DFT results

[HSE06] c-elemental silicon, complex of substitutional Ga and substitutional Ga, charge -1, spin 1/2, about D3d symmetry, nucleus: Si with 4 Si at 2.36 Å, 6.54 Å from the atom with the most spin, mean of 6 alike: net spin on the atom (in its Voronoi cell) = 0.002 electrons, net p spin on the atom (in its PAW sphere) = 0.001 electrons
[HSE06] 4H-carborundum, Ti interstitial, 4H polytype, charge +3, spin 1/2, about Cs symmetry, nucleus: Si with 4 C at 1.77 to 2.04 Å and 1 Ti at 2.31 Å, 2.31 Å from the atom with the most spin, mean of 2 alike: net spin on the atom (in its Voronoi cell) = 0.012 electrons, net s spin on the atom (in its PAW sphere) = -0.001 electrons, net d spin on the atom (in its PAW sphere) = 0.005 electrons
[PBEsol on HSE06 geometries] beta-trisilicon tetranitride, Fe interstitial, charge 0, spin 1, about S6 symmetry, nucleus: Si with 4 N at 1.73 to 1.74 Å, 3.46 Å from the atom with the most spin, mean of 6 alike: net spin on the atom (in its Voronoi cell) = -0.003 electrons
[r2SCAN on HSE06 geometries] baddeleyite-type hafnium(IV) oxide, substitutional F on the O site, charge 0, spin 1/2, on the O site with 3 Hf at a mean 2.08 Å, about C1 symmetry, nucleus: F with 3 Hf at 2.18 to 2.26 Å and 1 O at 2.48 Å, part of the defect, 2.21 Å from the atom with the most spin: net spin on the atom (in its Voronoi cell) = 0.009 electrons
[DD-PBE0 on HSE06 geometries] α-quartz silicon(IV) oxide in P3221, no. 154, complex of substitutional As on the Si site and substitutional N on the O site, charge -1, spin 1/2, about C1 symmetry, nucleus: Si with 4 O at 1.60 to 1.63 Å, 3.08 Å from the atom with the most spin (remark: this charge is never the stable one): net spin on the atom (in its Voronoi cell) = 0.000 electrons